With r2SCAN, we obtain for Al3 Au2 Pt1 Zr3 in No. 189 a field gradient Vzz (Pt) of -9.37 ×10²¹ V/m² and a field gradient's asymmetry (Pt) of 0.00.
Calculations on the 193Ir Mössbauer effect in As4 Ca2 Ir1 Pd3 in No. 115 with r2SCAN yield a quadrupole splitting (Ir) of -1.68 mm/s, a field gradient Vzz (Ir) of -10.9 ×10²¹ V/m² and a field gradient's asymmetry (Ir) of 0.00.
With r2SCAN, we obtain for Ce1 N4 Sm3 in No. 65 an energy above hull of 4 meV/atom.
With r²SCAN with HSE06 band edges, we obtain for a magnesium substitutional on gallium in 3R-AgGaO2 (Δμ from equilibrium with the host's decomposition products) a formation energy with Fermi level in mid gap of 0.88 eV.
With r2SCAN, we obtain for the 193Ir Mössbauer spectrum of Pb3IrO7 in Cmcm a quadrupole splitting (Ir) of -1.84 mm/s, a field gradient Vzz (Ir) of -11.9 ×10²¹ V/m² and a field gradient's asymmetry (Ir) of 0.09.
With r²SCAN with HSE06 band edges, we obtain for a gadolinium substitutional on calcium in anhydrite (CaSO4) in No. 63 (remark: 4f levels left out) a transition level above valence band (+1/-1) of 5.29 eV, a transition level below conduction band (+1/-1) of 2.81 eV, a transition level above valence band (-1/-3) of 6.04 eV and a transition level below conduction band (-1/-3) of 2.05 eV.
Calculations on hole carriers in Ag2 O4 Sr1 in No. 88 with HSE06+SOC (remark: The holes are so heavy that they may hop rather than move in bands, which the calculation assumes) yield a Seebeck coefficient at 600 K (doping 1e+18 per cm³) of 836 μV/K, a Seebeck coefficient at 600 K (doping 1e+19 per cm³) of 638 μV/K, a Seebeck coefficient at 600 K (doping 1e+20 per cm³) of 439 μV/K and a Seebeck coefficient at 600 K (doping 1e+21 per cm³) of 242 μV/K.
With r²SCAN+SOC, we obtain for Co3 Ga2 Mn3 in No. 47 a magnetic anisotropy constant of 0.15 MJ/m³, a magnetic anisotropy energy of 0.016 meV per magnetic atom, a magnetic anisotropy field of 0.22 T, a magnetic hardness parameter of 0.25 and a bound on the energy product of 269 kJ/m³.
With r²SCAN+U, we obtain for La7AgMn8O23 in Pm an energy above hull of 55 meV/atom, a states at Fermi level of 0.09 per eV per atom, an unenhanced Sommerfeld coefficient of 8.6 mJ/(mol K²) and a density of 6.54 g/cm³.
With r²SCAN with HSE06 band edges, we obtain for an indium substitutional on zinc in Al1 N1 O2 Zn2 in No. 36 (Δμ from equilibrium with the host's decomposition products) (remark: further charges may be stable) a formation energy with Fermi level in mid gap of 0.16 eV.
Calculations on Au1 Ge3 La2 Zn4 in No. 115 with r2SCAN yield a quadrupole coupling size (Au) of 340 MHz and a highest NQR line (Au) of 170 MHz.
With r²SCAN+rVV10, we obtain for Br6 In1 Y1 in No. 5 a rms displacement along one axis at 0 K (Y) of 0.047 Å, a rms displacement along one axis at 0 K (In) of 0.044 Å and a rms displacement along one axis at 0 K (Br) of 0.054 Å.
Calculations on holes in CaSb2Te4 in R-3m with r²SCAN+SOC (remark: The undoped crystal's own electrons and holes change the coefficient by 10 μV/K or more up to 10¹⁸ per cm³ at 600 K and up to 10¹⁹ at 900 K, and the second set's often at heavier doping and lower temperature too. Those values, of which some even have their sign reversed, hang on the gap, and on giving electrons and holes the same relaxation time. r2SCAN usually makes a gap too narrow. HSE06 gives these bands a gap of 0.53 eV) yield a highest power factor over relaxation time (600 K) of 8.4 ×10¹⁰ W/(m K² s) and a highest power factor over relaxation time (900 K) of 17 ×10¹⁰ W/(m K² s).
Calculations on the RhBi2/AlGaSb2(001) interface with r2SCAN yield an interface energy of 0.66 J/m².
With r2SCAN, we obtain for Ir5 Nb2 Ru1 in No. 55 a field gradient Vzz (Ru) of -2.04 ×10²¹ V/m².
With r²SCAN+rVV10 with HSE06 band edges, we obtain for a nitrogen substitutional on selenium in Se6 Sn2 Te1 in No. 12 (crystallographic site 4i, (x, y, z) = (0.17, 0, 0.09)) a transition level above valence band (0/-1) of 0.01 eV and a transition level below conduction band (0/-1) of 0.58 eV.